formula  system  functional  remark  dopant segregation energy relative to the middle of the slab (negative = favorable) [eV per Gd]
free-standing (-111) slab of monoclinic (P21/c) Hf0.5Zr0.5O2 with 6 cation layers  Hf and Zr in alternate planes, bare, doped with 2 Gd for Hf and 1 O vacancy per 44 Å² cell, dopants in the outermost cation layer  PBEsol on r2SCAN+rVV10 geometries  the same calculation in r2SCAN+rVV10 missed its lab check  -1.078
free-standing (001) slab of monoclinic (P21/c) HfO2 with 6 cation layers  2×1 cell, bare, doped with 2 Gd for Hf and 1 O vacancy per 53 Å² cell, dopants in the second cation layer  one-shot HSE06 on r2SCAN+rVV10 orbitals and geometries  the same calculation in r2SCAN+rVV10 missed its lab check; includes a move of the O vacancy to the surface; the doped film is only metastable with the dopants in the middle  -0.474
free-standing (-111) slab of monoclinic (P21/c) ZrO2 with 6 cation layers  adsorbate-free, 2 Gd substituted for Zr and 1 O removed per 44 Å² cell, Gd one cation layer below the outermost  LDA on r2SCAN+rVV10 geometries  the same calculation in r2SCAN+rVV10 missed its lab check  -0.380